[scalar-relativistic Hartree-Fock] an isolated pair of neutral Cu and Ga atoms, lowest electronic state found, relative to the separate atoms (remark: not checked against measurements): interaction energy (0.25 Å apart) = 9297.3 eV, interaction energy (0.3 Å apart) = 6070.9 eV, interaction energy (0.35 Å apart) = 4102.7 eV, interaction energy (0.4 Å apart) = 2756.9 eV, interaction energy (0.45 Å apart) = 1914.1 eV, interaction energy (0.5 Å apart) = 1375.6 eV